With r2SCAN, we obtain for Au at the fcc Cu Σ9 (221)[1-10] symmetric tilt GB (most stable site, one solute atom per 0.77 nm²) a shortest Au-Cu distance from the solute of 2.55 Å, a Bader charge of the Au solute of -0.56 e and a Voronoi volume of the Au solute of 13.2 Å³.